Computed values

harmonic transition-state theory on rev-vdW-DF2 gives conversion of adsorbed Mo((CH3)3CN)2(N(CH3)2)2 into Mo(CH3C(CH2)(CH3)N)((CH3)3CN)(N(CH3)2)2* plus adsorbed H on Mo(321), CH3 precoverage 5.4 nm⁻² (in-plane cell area 1.67 nm²) (remark: this method missed its lab check on clean surfaces' barriers; the layer rearranges into a higher form than its reference, and a lower one may exist; an adsorbed state may be short-lived; the search may have missed a lower arrangement of the layer; may be too fast, as any rise to the separated fragments isn't counted) a lg(k_fwd/s⁻¹) at 200 °C of 8.8, a lg(k_fwd/s⁻¹) at 300 °C of 9.5 and a lg(k_fwd/s⁻¹) at 400 °C of 10.0.